Calculated properties

According to r2SCAN+U, KV(SO4)2 (C2/m) has a mean spins with what they induce (V) of 2 μB. According to r²SCAN, La2Co2Si2C (C2/m) has a mean spins with what they induce (Co) of 0.53 μB. According to r²SCAN, RaLa2CoS5 (I4/mcm) has a mean spins with what they induce (Co) of 3 μB. According to r²SCAN, NiAsS (P213) has a mean spins with what they induce (Ni) of 0.23 μB. At the r²SCAN level, GdTa3O9 (C2/m, #12) shows a mean spins with what they induce (Gd) of 7 μB. At the r²SCAN level, HfFeGe (Pnma, #62) shows a mean spins with what they induce (Fe) of 2.06 μB. At the r2SCAN+U level, TiW(PO4)3 (R3c, #161) shows a mean spins with what they induce (W) of 1 μB. According to r²SCAN, Rh2CuZn (P4/mmm, #123) has a mean spins with what they induce (Rh) of 0.48 μB.